Calculated properties

compound	space group	case	theory	remark	highest-frequency Γ mode without LO–TO splitting [1/cm]
K$_{2}$Ag$_{2}$ThS$_{4}$ (potassium silver thorium sulfide)	C2/m	+1.6% uniaxial strain along [100]	SevenNet-0 (machine-learned potential)	without LO-TO splitting	268
CSi$_{3}$	P3m1	-	PBEsol	without LO-TO splitting	746
ZrTaSi (zirconium tantalum silicide)	Imma	-	PET-OMAD-S (machine-learned potential)	without LO-TO splitting	418
AgAl3As2Te2	P-4m2	-	PET-OMAD-S (machine-learned potential)	without LO-TO splitting	364
Y-Au-In compound Y$_{2}$Au$_{2}$In	Cmmm	-	HSE06	without LO-TO splitting	150
Pd-Cu-Zn compound PdCu$_{6}$Zn	P4/mmm	-	PBEsol	without LO-TO splitting	248
W-Ru-Al compound W$_{2}$Ru$_{3}$Al$_{3}$	Amm2	-	PET-OMAD-S (machine-learned potential)	without LO-TO splitting	408
Hf2GeN	P63/mmc	-	PBEsol	without LO-TO splitting	548
WC-type NbN	-	-3% uniaxial strain along [11-20]	HSEsol	without LO-TO splitting	589
Cd3Hg2S5	R3m	-1% uniaxial strain along [0001]	HSE06	without LO-TO splitting	296
SrZn5	P6/mmm	-	PBEsol	without LO-TO splitting	209
In$_{4}$PAs$_{2}$Sb	P$\bar{4}$m2	-	PET-OMat-S (machine-learned potential)	without LO-TO splitting	273